DFT results

Within r2SCAN, ZnSn₂O₃ (P2₁/m) is found to have an electron effective mass of 0.66 m_e.
Within PBEsol, Ba2MgAs2 (Cmc21) is found to have an electron effective mass of 0.40 m_e.
Within HSE06, AlIn₄As₂Sb₃ (Imm2) is found to have an electron effective mass of 0.03 m_e.
Within r2SCAN+D4, RbMg4P3 (P4/mmm) is found to have an electron effective mass of 0.39 m_e.
Hg₂Cd₄STe₅ (P3m1) was studied in HSE06, where its electron effective mass equals 0.06 m_e.
HgPb₂CdSTe₃ (Pm) was studied in r2SCAN-L, where its electron effective mass equals 0.46 m_e.
Zn₂CdMg₂O₅ (Imm2) was studied in PBEsol, where its electron effective mass equals 0.22 m_e.
Within HISS+SOC, Hg₂Cd₂SSe₃ (P3m1) is found to have an electron effective mass of 0.08 m_e.
Within BLYP, Mg₆Ca₂SrSb₆ (P-31m) is found to have an electron effective mass of 0.30 m_e.
Al4Se3S3 (P1) was studied in SOGGA (remark: doubtful), where its electron effective mass equals 0.46 m_e.
SnMgP₂O₈ (C2/m) was studied in r2SCAN+rVV10, where its electron effective mass equals 0.56 m_e.
Within r2SCAN, KCsSbH (P3m1) is found to have an electron effective mass of 0.33 m_e.